DFT results

Task: estimate the HSE06 ΔSCF on r2SCAN+rVV10 geometries result for a C atom (in C8H19MoN2S; bonded to N and 3 C; one of 2 alike) of the adsorbed product of the step O-Mo(NtBu)2(NMe2)* + H2S → O-Mo(NtBu)2(SH)* + HNMe2 (earlier: Mo(NtBu)2(NMe2)2 binds at O-H and loses NMe2 as HNMe2) on hydroxylated α-cristobalite SiO2(101) (single silanols, 4.9 OH/nm²) (surface coverage 0.61 nm⁻²) (remark: not checked against measurements; the product may have lower forms).
Answer: core-level C 1s binding-energy shift (relative to C bonded to N and 3 C in gaseous Mo(NtBu)2(NMe2)2) 0.32 eV

Task: estimate the r2SCAN ΔSCF on r2SCAN+rVV10 geometries result for a C atom (bonded to 3 H, and to Hf of the surface) of intact adsorbed InMe3 on monoclinic HfO2(-111) fluorinated to 18.3 F atoms/nm² (surface coverage 0.76 nm⁻²) (remark: not checked against measurements; the surface is metastable, as it has a lower form; partly dissociated, with a bond stretched by over 18%; at best metastable, as a reacted form is lower; a bond of the surface opens).
Answer: C 1s binding energy shift with respect to C bound to 3 H and one In in gaseous trimethylindium 0.62 eV, initial-state effect on the C 1s CLBE shift, referenced to C bonded to 3 H and In in InMe3 vapor 1.86 eV and relaxation contribution to the C 1s BE shift relative to C bonded to 3 H and In in the free InMe3 molecule -1.24 eV